Computed values

| formula | case | theory | remark | sum of the two in-plane components of the infrared intensity per cell [km/mol] |
|---|---|---|---|---|
| OH-terminated α-cristobalite SiO2(101) with 4.9 single Si-OH groups per nm² | band of the O-H stretch of hydrogen-bonded OH bonded to Hf and Si (one mode per cell) at the reacting site before the step O-HfCl3* + H2S → O-HfCl2(SH)* + HCl (earlier: HfCl4 binds at O-H and loses Cl as HCl), 1.6 nm² surface cell | DFT (PBEsol) | not checked against measurements; rough, from few k-points | 920 |